Simulation summary

| Crystal | Theory | Shortest bond from adsorbate Ir to surface Si [Å] | Shortest bond from adsorbate C to surface Si [Å] | Longest Ir-C bond length within the adsorbate [Å] | Longest C-C bond length within the adsorbate [Å] |
|---|---|---|---|---|---|
| Ir(CH2CHCH2)3 adsorbed at the (011) face of IrSi with Si termination (axis convention b < a < c) | rev-vdW-DF2 | 2.47 | 1.91 | 2.30 | 1.51 |